| formula | system | functional | remark | minimum Ru(molecule)–O(inhibitor) distance [Å] | height of the precursor Ru atom above the topmost heavy atom of the undisturbed layer [Å] | net Bader charge of the adsorbed molecule [e] |
|---|---|---|---|---|---|---|
| clean TiN(100) | RuO4 adsorbed on a full inhibitor layer of methanesulfonic acid (bound by MeSO3H → CH3SO3* + ½ H2; 5.6 per nm²), 1.78 nm² cell | r2SCAN+rVV10 | its electronic state is in doubt; the adsorbed precursor is ionized, so this holds only at about one per cell | 3.32 | 3.0 | -0.41 |